DFT results

Calculations on Ti incorporated on the Zr sublattice in baddeleyite (zirconium(IV) oxide) (net spin 0 μB at charge 0 and 1 μB at charge -1) with DFT-r2SCAN (remark: from an extrapolated curve; such barriers missed their lab check, and real ones can be far lower) yield a classical electron-capture energy barrier from the crossing of the configuration-coordinate curves, initial charge 0 of 0.00 eV and an E_b (Marcus), electron capture, q = 0 of 0.00 eV.